Calculated properties

monoclinic La2ZnNiS6 (space group Pc, no. 7) by r²SCAN+rVV10 (remark: the magnetic order is undecided) -> net magnetic moment 0.03 μB per atom
orthorhombic Ti2Zn3Ge (space group Cmcm, no. 63) by r2SCAN -> net magnetic moment 0.00 μB per atom
orthorhombic SrCaAgF5 (space group P212121, no. 19) by r2SCAN -> net magnetic moment 0.00 μB per atom
orthorhombic SrHf2O5 (space group Immm, no. 71) by r2SCAN -> net magnetic moment 0.00 μB per atom